DFT results

HSE06 run on In2TeS2 (I41md) finished: birefringence at 248 nm from the HSE06 band structure = 0.209, n(248 nm, HSE06) = 3.08